Calculated properties

According to r2SCAN, a Si dangling bond (backed by two Si and one O) with added H near the interface of SiO2 on Si(001) under 1.5% biaxial tension (0.8 Å into the Si from interface 2) (remark: one site in one model; shallow levels aren't counted; a lower structure may be missing) has a single stable charge state over the full range of E$_{F}$ in the Si gap of 0.00 e.
At the HISS level, a regular Si atom (as a self-trapping site) near the interface of HfO2/SiO2 on Si(110) (1.6 Å into the amorphous SiO2 from interface 3, the second interface of SiO2 with HfO2, at a site bonded to 4 O) (remark: one site in one model; shallow levels aren't counted) shows a single stable charge state over the full range of E$_{F}$ in the Si gap of 0.00 e.